According to RPBE on rescaled rev-vdW-DF2 geometries, Si-terminated tetragonal WSi2(112) with one W atom 5.1 Å below the surface replaced by Sb (remark: the same calculation in rev-vdW-DF2 missed its lab check on pure metals) has a substitution energy of Sb for W (Sb referenced to gas-phase SbH3 minus 3/2 H2, W to solid W) of 4.11 eV.
According to r²SCAN, a free-standing 0.48 nm diameter [001] nanowire of Mo2N [I41/amd] (12 atoms per repeat, as Mo8N4) (remark: this method missed its lab check on elements' work functions; magnetic here, unlike the bulk, perhaps spuriously) has a work function Φ of 3.47 eV.
According to r²SCAN, nitrogen vacancy (V_N) in the vicinity of the Si2N2O/Si(001) interface (1.4 Å into the amorphous Si2N2O from interface 1, total charge +2, reaction: H in the N vacancy → the vacancy + H on a nearby anion) (remark: one path at one site in one model; the products have a lower arrangement; only H's modes are counted; not checked against measurements) has a change in forward barrier height due to zero-point energy, for hydrogen of -0.071 eV, a zero-point energy of the transition state minus that of the reactant state, with deuterium of -0.050 eV, a zero-point contribution to the barrier of the back reaction with hydrogen of -0.177 eV, a ΔE_ZPE,rev (D) of -0.125 eV, a ΔE_ZPE (reaction, H) of 0.106 eV and a zero-point energy correction to the reaction energy, with deuterium of 0.075 eV.
At the LDA level, a 4-layer stack of H-MoTe2 in AbA BcB AbA BcB stacking (site letters run upward through the stack, cations lowercase and anions uppercase) (remark: not checked against measurements) shows a unit-cell parameter frozen at the single-layer value of 3.465 Å, an electrostatic potential step Δφ across the slab (vacuum above minus below) of -70.3 mV and an out-of-plane 2D polarisation (positive upwards) of -0.622 pC/m.
At the transition-state theory on ωB97M(2)//PBE0-D3(BJ) with Lindemann falloff level, the gas-phase reaction Al(CH3)BrCl → AlCl + CH3Br (remark: the same calculation in ωB97M-V missed its lab check on main-group rates; the program warned about an electronic state) shows a log10(k/s⁻¹) at 300 °C and 100 Pa N2 of -25.5.
According to r²SCAN molecular dynamics, one impact of a neutral 25 eV Ar atom on initially bare Cu(111), after adding 9.1 Cl per nm² (incident along the normal, aimed at a point 0.1 Å from the middle of the widest gap between the top atoms, on a line that passes 0.09 Å from Cu 0.5 Å below the top and 1.39 Å from Cu 2.5 Å below the top, slab at 0 K, depths below the host's highest atom, negative above it) (remark: one trajectory, not a mean) has a kinetic energy (KE) of the bombarding particle after 46.6 fs of 2.75 eV, a kinetic energy (KE) of the bombarding particle after 62.5 fs of 3.10 eV, a kinetic energy (KE) of the bombarding particle after 79.1 fs of 3.31 eV, a kinetic energy (KE) of the bombarding particle after 95.2 fs of 3.43 eV and a kinetic energy (KE) of the bombarding particle after 111.1 fs of 3.45 eV.
At the LAK on r²SCAN geometries level, an O atom (bonded to 1 In, 1 Ga and 1 Zn at 1.80 to 2.15 Å) in amorphous In-Ga-Zn oxide (In:Ga:Zn = 2:3:1) (defect-free, quenched sample 1) (remark: such values missed their lab check; a learned potential made the glass) shows a ¹⁷O quadrupolar coupling constant C_Q of 3.48 MHz.
At the LDA level, a stack of α-In2Se3-type In2S3 (fourfold side up), α-In2Se3-type In2S3 (fourfold side down) and α-In2Se3-type In2S3 (fourfold side up) (bottom to top) in AcBbA BcCaB CbAaC stacking (site letters run upward through the stack, cations lowercase and anions uppercase) (remark: not checked against measurements; the LDA lacks long-range dispersion) shows an interlayer adhesion energy per interface of 9.71 meV/Å².
According to LDA, rock salt GaN with compensating vacancies on 2.08% of the cation sites and compensating vacancies on 2.08% of the N sites (no external stress, supercell composition Ga47N47) (remark: the same calculation in r2SCAN+rVV10 missed its lab check) has an energy above the wurtzite phase of 764.7 meV per formula unit.
According to r²SCAN+rVV10, the reaction Al-N + NH3 → Al-NH2 + H-N of one molecule with one Al-N bond in non-crystalline AlN (at one 1.9 Å bond picked as typical, with the attacked Al bonded to 4 N, and the leaving N to 4 Al at angles of 112°, 116° and 121° to the bond, in the product) (remark: a learned potential made the glass; other bonds change too; the attacked bond doesn't fully break) has a Bader charge on Al at the site of attack of 2.44 e, a QTAIM charge of the leaving N atom of -2.00 e, a q_Bader(N of the molecule) of -1.67 e and a Bader effective charge of the H atom that undergoes transfer of 0.36 e.
According to rev-vdW-DF2, the band of the Si-H stretch of SiH bonded to three Si (one mode per cell) at the reacting site after the step SiH3Cl(g) → SiH2Cl* + H* (at the two atoms of one dimer (bare Si and bare Si)) on clean Si(001)-2×1 (2.4 nm² cell) (remark: not checked against measurements; the product may have lower forms) has an IIR per cell (E ⊥ surface) of 9.4 km/mol.
At the HISS level, interstitial H in amorphous InGaZnO4 of low density (4.75 g/cm³) (168-atom sample no. 4, Fermi level at the conduction band minimum, against ½H2) (remark: a learned potential made the glass; not checked against measurements) shows a defect formation energy at the lowest-energy site, q = +1 of -0.75 eV, a minimum formation energy across sites in the -1 charge state, excluding non-hydride configurations at -1 of -0.44 eV and a formation energy of the charge -1 defect at its most stable site as an OH group with two electrons trapped alongside of -0.74 eV.
At the r²SCAN level, carbon incorporated on the oxygen sublattice next to an oxygen monovacancy in monoclinic hafnia [P21/c] (net charge 0, at one O lattice position having 3 Hf atoms 2.04 to 2.14 Å away and another having 4 Hf atoms 2.14 to 2.25 Å away) (remark: such values missed their lab check) shows an O 1s XPS binding energy shift from the pristine host (initial-state approximation, one atom 5.1 Å away from the defect center) of 0.28 eV.
According to transition-state theory on r²SCAN+rVV10, a single Co adatom on bare CoSi2(111), ending in a Si-Co-Si trilayer (remark: this method missed its lab check on barriers) has a single-path hopping rate in the most favourable direction at 25 °C of 8.8e-17 s⁻¹, a single-path hopping rate in the most favourable direction at 100 °C of 6e-11 s⁻¹, a single-path hopping rate in the most favourable direction at 250 °C of 0.00027 s⁻¹ and a single-path hopping rate in the most favourable direction at 400 °C of 1.3 s⁻¹.
At the PBEsol on r²SCAN+rVV10 geometries level, Sc replacing Al at the 180° (11-20) DW in wurtzite-phase AlN ((11-20) armchair IDB, defect in the 0 charge state, 107 Å² of wall per defect, wall constrained to stay flat while moving) (remark: not checked against measurements) shows a domain-wall step barrier through the defect, easier direction of 1.711 eV, an activation energy of the single wall step that crosses the defect, taken in the harder direction of 1.711 eV, a ΔE_barrier for the DW to pass the defect, overall, easier direction of 1.959 eV, an overall barrier to wall passage through the defect, higher-barrier direction of 1.960 eV and an energy barrier for moving the defect-free domain wall over the same wall area of 1.873 eV.
According to r²SCAN ΔSCF on r²SCAN+rVV10 geometries, a C atom (bonded to 3 H and Al; one of 4 alike) of gaseous chlorodimethylaluminium dimer ([AlMe2Cl]2) (free gas-phase molecule) (remark: its lab check passed, but lacked some of these elements) has a C 1s XPS binding energy on the vacuum scale with single-line experimental calibration of 289.53 eV, a C 1s BE shift from C with 4 bonded H neighbors in CH4 vapor of -1.31 eV, an initial-state contribution to the C 1s core-level shift relative to C bonded to 4 H in gas-phase CH4 of -0.31 eV and an electronic relaxation part of the carbon 1s XPS shift, referenced to C attached to 4 H in CH4 vapour of -1.00 eV.
At the transition-state theory on r²SCAN+rVV10 level, one Xe atom in a-SiCN:H with 21 at.% H (modeled as Si46N32C26H28) (at the bottleneck of one simulation cell, in a ring of 11 Si, 5 C and 6 N atoms, centered 1.83 Å from the nearest atom of the unperturbed glass, shortest contact Xe–H 2.49 Å) (remark: not checked against measurements; the glass is a bond-switching model; uncertain by an order of magnitude or more; a real film may be far more permeable) shows a log10 of that cell's dilute-gas permeability in mol/(m s Pa) at 25 °C of -42.1, a log10 of that cell's dilute-gas permeability in mol/(m s Pa) at 200 °C of -31.8 and a log10 of that cell's dilute-gas permeability in mol/(m s Pa) at 400 °C of -26.6.
At the CCSD(T)//ωB97X-D3(BJ) level, gaseous TiI4 (name: titanium tetraiodide) (remark: not checked against measurements; a large triples correction) shows an adiabatic electron affinity (EA_a) of 2.89 eV.
According to PBEsol ΔSCF on r²SCAN geometries, a hafnium monovacancy in hafnium orthosilicate (HfSiO4) [I41/amd] (charge -2, atom: O with 1 O at 1.49 Å and 1 Si at 1.70 Å, 1.9 Å from the defect) (remark: such values missed their lab check; less sure, as charge may have moved towards the hole) has an O 1s core-level shift (CLS) referenced to the ideal bulk crystal of 1.13 eV.
At the transition-state theory on rev-vdW-DF2//r²SCAN+rVV10 level, MoCl5 adsorbed on a full inhibitor layer of aniline (bound by aniline → C6H6N* + ½ H2; 4.3 per nm²), less one molecule per cell, on NiAl(110) (clean surface) (supercell area 0.92 nm², p_gas = 10 Pa) (remark: not checked against measurements; the inhibitors move aside, over an unknown barrier; with estimated vibrations) shows a log10 of the equilibrium fractional coverage of the molecular (non-dissociated) precursor state at 400 °C, ignoring its reactions of -0.1.
According to RPBE//r²SCAN+rVV10, a neutral Si atom on Ge's site in hydrogen-covered germanium (111) surface (surface cell area 1.25 nm²) (remark: r2SCAN+rVV10 missed its lab check) has a segregation energy from the eighth atomic layer to the top atomic layer (negative if favourable) of -0.15 eV, a segregation energy from the eighth atomic layer to the second atomic layer (negative if favourable) of -0.02 eV, a segregation energy from the eighth atomic layer to the third atomic layer (negative if favourable) of -0.01 eV and a segregation energy from the eighth atomic layer to the fourth atomic layer (negative if favourable) of 0.00 eV.
At the ωB97M-V//r²SCAN+rVV10 level, the reaction GaCl(g) → GaCl* (adsorption of a growth species) on clean Si(001)-(2×1) with a top layer of As (surface cell area 2.36 nm²) (remark: not checked against measurements) shows a reaction energy for adsorption (negative if exothermic) of -0.30 eV.
At the LDA level, rock-salt Al0.75Sc0.25N with 12.5% Ti substitution and 4.17% compensating cation vacancies (both per cation site) (relaxed lattice parameters and positions (zero stress), one Al28Sc12Ti6N48 SQS, no configurational averaging) (remark: not checked against measurements) shows a lattice constant a of 4.161 Å.
At the HSE06 on r²SCAN geometries level, an H atom (of a hydroxyl; nearest O at 0.999 and 1.54 Å; its O has Zn at 2.05 Å (which has 4 O), Zn at 2.06 Å (5 O), In at 2.18 Å (6 O)) at interstitial H (charge -1; as a hydroxyl; nearest metals Zn at 2.4 Å, Zn at 2.5 Å, Zn at 2.5 Å, Ga at 2.7 Å and In at 2.8 Å) in amorphous 5:1:6 indium-gallium-zinc oxide (remark: such values missed their lab check, which had only other elements; a learned potential made the glass; it may ionize in a larger cell; metals trap two of the electrons, and in HSE06 such forms are almost never as stable as charge +1; includes a lasting rearrangement of the glass) shows a ²H QCC (C_Q) of 0.191 MHz and a ηQ of 0.06.
According to r²SCAN with HSE06 band edges, the titanium interstitial in periclase (magnesia) (remark: a lower state may be missing; less sure for a partly filled d or f shell; an unsure finite-size correction; the host's gap may be too narrow) has a (2+/3+) charge transition level above the VBM of 4.22 eV and a (2+/3+) charge transition level below the CBM of 2.32 eV.
According to r²SCAN-D4//ωB97X-D3(BJ), the gas-phase dissociative ionization e⁻ + GeCl2(OtBu) → GeCl(OtBu) + Cl⁺ + 2 e⁻ (remark: not checked against measurements) has a 0 K thermochemical threshold energy of 15.14 eV.
According to transition-state theory on optB88-vdW//r²SCAN+rVV10, the reaction [C2H3O2]* + Ru(EtCp)(NC4H4) → EtCp* + [C2H3O2]Ru(NC4H4)* (Ru(EtCp)(NC4H4) = (ethylcyclopentadienyl)(pyrrolyl)ruthenium) at a full inhibitor layer of acetic acid (bound by AcOH → C2H3O2* + ½ H2; 7.6 per nm²) on Ru (0001), bare (supercell area 1.57 nm², p_gas = 10 Pa) (remark: not checked against measurements; from a constrained structure, not a true saddle; with estimated vibrations) has a base-10 logarithm of the unimolecular rate constant from the adsorbed state in s⁻¹ at 250 °C of -63.2.
According to r²SCAN ΔSCF on HSE06 geometries, the mean line of the regular In atoms inside the amorphous InGa3Zn2O8 in a stack of non-crystalline HfO2 layer over a non-crystalline InGa3Zn2O8 underlayer (remark: one small model of the interface) has an In 3d core-level shift vs. InCl3 gas (solid BE from the a-InGa3Zn2O8 VBM, gas BE from the vacuum level) of -10.41 eV.
At the HSE06 level, interstitial Ru in hexagonal La2O3 [P-3m1] (with the pure elements as reservoirs) (remark: a lower state may be missing; a hybrid suits this metal reservoir poorly; not checked against measurements) shows a formation energy with the Fermi level at midgap of 2.87 eV, a favoured charge state with the Fermi energy at the middle of the band gap of 2 e, a formation energy (charge +4, Fermi level at VBM) of -5.17 eV, a formation energy (charge +3, Fermi level at VBM) of -4.03 eV, a formation energy (charge +2, Fermi level at VBM) of -2.40 eV and a formation energy (charge +1, Fermi level at VBM) of 0.99 eV.
At the r²SCAN-D4/SMD//B3LYP-D4 level, the aqueous oxidation of the Si-Sb bond of SiH2(OH)-SbH2 (a cluster model of antimony-doped silicon) by H2O2 (3 more waters included explicitly, 1 mol dm⁻³ etchant, oxidation proceeds stepwise) (remark: this method missed its lab check) shows an activation free energy at 25 °C (largest rise from the reactants or any earlier minimum) of 72.5 kJ/mol and a log10(k_Eyring/s⁻¹) per bond at 25 °C with 1 mol/L etchant of 0.1.
At the harmonic transition-state theory on RPBE//rev-vdW-DF2 level, the reaction Ti(N(CH3)2)3* → Ti(N(CH3)2)2* + N(CH3)2* on Si-terminated C54-TiSi2(111) (remark: no saddle, as the path falls straight to the products) shows a log10(k1/s⁻¹), forward step, T = 200 °C of 8.8, a log10(k1/s⁻¹), forward step, T = 300 °C of 9.5, a log10(k1/s⁻¹), forward step, T = 400 °C of 9.9 and a log10 of the reverse rate constant in s⁻¹ at 300 °C, per site at unit coverages of 6.5.
At the ωB97M-V//ωB97X-D3(BJ) level, the gas-phase dipolar dissociation e⁻ + Fe(CO)4(NH3) → Fe(CO)4⁻ + NH3⁺ + e⁻ (remark: not checked against measurements; the double hybrid and the other functionals disagree) shows a 0 K thermochemical threshold energy of 9.07 eV.